First-principles data

According to HSE06 hybrid DFT, Si-site Ru in 4H-SiC (4H, Si(h) site, q = +1, S = 1/2) (remark: rough, as its electronic state depends on the k-points; the force constants are rough) has an on-site force constant of Ru along the softest direction of 20.4 eV/Å², a Ru self-force constant in the principal direction of intermediate stiffness of 21.2 eV/Å² and an on-site IFC of Ru (stiffest axis) of 29.0 eV/Å².